Calculated properties

* regular-density glassy SiO2 (structure created by bond switching), one N2 molecule, at one cell's bottleneck, in a ring of 7 Si and 7 O atoms, centred 2.38 Å from the nearest atom of the undisturbed glass, closest contact N to O 2.53 Å, at the transition state: r²SCAN+rVV10 (remark: the glass is a bond-switching model) highest harmonic normal-mode frequency of the gas species with the glass network fixed 2480 cm^-1, 2nd highest guest harmonic frequency in the frozen-host approximation 280 cm^-1, guest harm. vib. freq. (3rd highest, glass fixed) 260 cm^-1, 4th highest harmonic frequency of the guest (host atoms fixed) 210 cm^-1, 5th highest harmonic frequency of the guest (host atoms fixed) 190 cm^-1
* porous OSG (SiCOH) with CH3/Si = 2/3 (Si27C18O45H54 cell), one NH3 molecule, at one cell's lowest site, centred 2.71 Å from the nearest atom of the undisturbed glass, closest contact H to H 2.30 Å, at rest: r²SCAN+rVV10 (remark: the glass is a bond-switching model) 7th highest harmonic frequency of the guest (host atoms fixed) 250 cm^-1, 8th highest harmonic frequency of the guest (host atoms fixed) 210 cm^-1, 9th highest harmonic frequency of the guest (host atoms fixed) 150 cm^-1, 10th highest harmonic frequency of the guest (host atoms fixed) 100 cm^-1, 11th highest harmonic frequency of the guest (host atoms fixed) 80 cm^-1